Relaxed structures from a DFT study of N on P's site next to O on P's site in InP (F-43m)

They can include metastable forms, forms that only their symmetry keeps from distorting, and reference structures, such as a clean host or a free molecule. Many lattices were held, and may come from another functional. Learned potentials proposed many of the starting structures, and made any amorphous part.

A supercell with the defect (32 In, 1 N, 1 O and 30 P atoms, charge -1), relaxed in r2SCAN:
64
Lattice="0 0 11.8134 0 11.8135 0 -11.8135 0 0" pbc="T T T"
In -5.891 0.009 0.017
In -3 2.912 0.034
In -5.885 5.924 0.012
In -0.013 5.87 0.035
In -8.894 2.901 0.057
In -2.757 8.999 0.147
In -0.167 11.608 0.151
N -1.422 10.243 1.375
P -10.463 1.417 1.516
P -4.353 1.361 1.535
P -7.37 4.416 1.497
P -1.491 4.356 1.538
P -10.387 7.412 1.491
P -4.373 7.432 1.467
P -7.399 10.329 1.473
In -0.177 9.029 2.753
In -8.885 0.007 2.943
In -5.849 2.898 2.937
In -2.408 11.774 2.855
In -8.909 5.889 2.955
In -2.963 5.904 2.953
In -5.872 8.891 2.958
In -0.208 2.743 3.135
P -4.32 10.423 4.299
P -7.39 1.477 4.425
P -10.41 4.371 4.404
P -7.393 7.387 4.412
P -1.483 7.449 4.368
P -10.465 10.401 4.375
P -4.365 4.369 4.453
O -1.228 1.842 4.877
In -0.152 0.183 5.792
In -5.847 11.802 5.832
In -2.777 2.928 5.917
In -8.883 2.963 5.901
In -5.891 5.894 5.89
In 0.001 5.948 5.859
In -8.905 8.916 5.853
In -2.995 8.904 5.854
P -4.377 1.478 7.336
P -1.501 10.396 7.326
P -10.365 1.471 7.368
P -7.385 4.43 7.377
P -1.428 4.476 7.43
P -10.331 7.403 7.36
P -4.418 7.391 7.372
P -7.366 10.354 7.357
In -5.893 2.946 8.838
In -0.012 8.89 8.818
In -2.967 0.004 8.879
In -11.805 2.925 8.91
In -8.871 5.913 8.858
In -2.948 5.942 8.89
In -5.884 8.874 8.868
In -8.888 11.806 8.855
P -7.391 1.468 10.331
P -4.423 4.424 10.339
P -7.377 7.383 10.336
P -1.476 1.421 10.403
P -10.319 4.416 10.369
P -1.459 7.418 10.369
P -10.381 10.335 10.36
P -4.378 10.316 10.395
In -8.882 8.847 11.804

A supercell with the defect (32 In, 1 N, 1 O and 30 P atoms, charge -1), relaxed in HSE06:
64
Lattice="0 0 11.8134 0 11.8135 0 -11.8135 0 0" pbc="T T T"
In -5.892 0.009 0.017
In -2.997 2.906 0.036
In -5.885 5.921 0.011
In -0.013 5.871 0.035
In -8.898 2.898 0.057
In -2.754 8.995 0.142
In -0.169 11.603 0.154
N -1.419 10.231 1.364
P -10.469 1.416 1.523
P -4.357 1.362 1.532
P -7.373 4.415 1.495
P -1.492 4.355 1.54
P -10.387 7.411 1.489
P -4.375 7.432 1.466
P -7.402 10.329 1.473
In -0.179 9.028 2.747
In -2.402 11.759 2.844
In -8.887 0.005 2.946
In -5.85 2.897 2.935
In -8.907 5.889 2.954
In -2.965 5.904 2.954
In -5.877 8.888 2.958
In -0.198 2.758 3.142
P -4.327 10.414 4.301
P -7.39 1.477 4.425
P -10.402 4.377 4.412
P -7.396 7.385 4.414
P -1.483 7.448 4.366
P -10.47 10.402 4.375
P -4.366 4.368 4.451
O -1.202 1.875 4.893
In -0.156 0.192 5.784
In -5.847 11.8 5.831
In -2.771 2.932 5.917
In -8.881 2.961 5.906
In -5.89 5.892 5.891
In -11.812 5.951 5.862
In -8.905 8.917 5.854
In -2.994 8.902 5.852
P -4.375 1.479 7.333
P -1.502 10.401 7.32
P -10.367 1.47 7.368
P -7.384 4.431 7.379
P -1.427 4.478 7.432
P -10.333 7.407 7.363
P -4.418 7.391 7.371
P -7.367 10.354 7.358
In -5.892 2.945 8.839
In -0.015 8.894 8.818
In -2.967 0.003 8.878
In -11.804 2.924 8.911
In -8.871 5.914 8.859
In -2.951 5.94 8.89
In -5.883 8.874 8.868
In -8.889 11.806 8.855
P -7.394 1.467 10.331
P -4.421 4.421 10.341
P -7.376 7.384 10.335
P -1.475 1.418 10.403
P -10.321 4.416 10.369
P -1.458 7.415 10.365
P -10.382 10.336 10.361
P -4.378 10.317 10.394
In -8.882 8.846 11.804

A supercell with the defect (32 In, 1 N, 1 O and 30 P atoms, charge -1), relaxed in PBEsol:
64
Lattice="0 0 11.8134 0 11.8135 0 -11.8135 0 0" pbc="T T T"
In -5.878 0.008 0.021
In -2.987 2.918 0.036
In -5.88 5.933 0.013
In -0.009 5.883 0.024
In -8.887 2.904 0.05
In -2.743 9.016 0.176
In -0.173 11.623 0.167
N -1.431 10.295 1.434
P -10.456 1.425 1.515
P -7.372 4.423 1.492
P -1.483 4.375 1.531
P -10.386 7.42 1.489
P -4.371 7.445 1.471
P -7.392 10.337 1.478
P -4.337 1.371 1.552
In -0.169 9.034 2.765
In -8.882 0.013 2.947
In -5.85 2.915 2.941
In -2.472 11.763 2.913
In -8.902 5.897 2.954
In -2.965 5.912 2.955
In -5.873 8.892 2.963
In -0.16 2.789 3.114
P -4.333 10.421 4.329
P -7.386 1.484 4.427
P -10.402 4.389 4.42
P -7.389 7.389 4.416
P -1.482 7.453 4.371
P -10.441 10.387 4.378
P -4.361 4.372 4.454
O -1.353 1.644 4.644
In -0.15 0.151 5.771
In -2.756 2.866 5.85
In -5.858 -0.001 5.856
In -8.879 2.964 5.907
In -5.888 5.892 5.892
In -0.008 5.952 5.872
In -8.895 8.908 5.865
In -2.99 8.896 5.867
P -4.371 1.485 7.333
P -1.498 10.391 7.333
P -10.381 1.469 7.351
P -7.381 4.429 7.384
P -1.444 4.445 7.397
P -10.336 7.407 7.368
P -4.416 7.386 7.379
P -7.37 10.355 7.368
In -5.882 2.944 8.842
In -0.015 8.891 8.83
In -2.966 0.008 8.877
In -11.81 2.929 8.901
In -8.87 5.916 8.858
In -2.942 5.926 8.885
In -5.877 8.877 8.876
In -8.898 11.809 8.858
P -7.386 1.468 10.332
P -4.42 4.425 10.346
P -7.377 7.39 10.338
P -1.473 1.426 10.402
P -10.32 4.415 10.364
P -1.468 7.426 10.373
P -10.394 10.347 10.372
P -4.364 10.316 10.403
In -8.881 8.86 11.805

A supercell with the defect (32 In, 1 N, 1 O and 30 P atoms, charge -1), relaxed in RPBE:
64
Lattice="0 0 11.8134 0 11.8135 0 -11.8135 0 0" pbc="T T T"
In -5.876 0.012 0.028
In -2.999 2.914 0.039
In -5.88 5.93 0.014
In -0.011 5.878 0.025
In -8.886 2.902 0.055
In -2.751 9.006 0.163
In -0.162 11.619 0.151
N -1.424 10.276 1.412
P -10.456 1.425 1.509
P -7.368 4.42 1.494
P -1.49 4.373 1.529
P -10.382 7.413 1.49
P -4.374 7.443 1.469
P -7.394 10.335 1.478
P -4.329 1.358 1.566
In -0.162 9.027 2.762
In -8.883 0.013 2.947
In -5.849 2.906 2.937
In -2.411 11.79 2.917
In -8.903 5.891 2.954
In -2.966 5.913 2.957
In -5.866 8.901 2.966
In -0.182 2.775 3.104
P -4.314 10.441 4.311
P -7.387 1.482 4.428
P -10.41 4.377 4.406
P -7.387 7.39 4.411
P -1.48 7.454 4.371
P -10.445 10.385 4.379
P -4.369 4.375 4.453
O -1.349 1.696 4.714
In -0.151 0.146 5.781
In -5.853 11.805 5.846
In -2.786 2.9 5.884
In -8.884 2.963 5.902
In -5.893 5.894 5.891
In -0.006 5.95 5.862
In -8.895 8.909 5.859
In -2.997 8.9 5.86
P -4.381 1.482 7.339
P -1.502 10.387 7.335
P -10.38 1.466 7.354
P -7.387 4.429 7.38
P -1.438 4.459 7.408
P -10.333 7.403 7.362
P -4.419 7.388 7.375
P -7.367 10.354 7.362
In -5.892 2.946 8.841
In -0.012 8.889 8.823
In -2.969 0.008 8.882
In -11.811 2.927 8.904
In -8.873 5.914 8.859
In -2.943 5.934 8.886
In -5.881 8.877 8.873
In -8.891 11.809 8.854
P -7.385 1.467 10.336
P -4.422 4.425 10.342
P -7.376 7.386 10.337
P -1.473 1.426 10.404
P -10.319 4.413 10.366
P -1.464 7.423 10.37
P -10.383 10.342 10.362
P -4.372 10.313 10.403
In -8.878 8.855 11.805
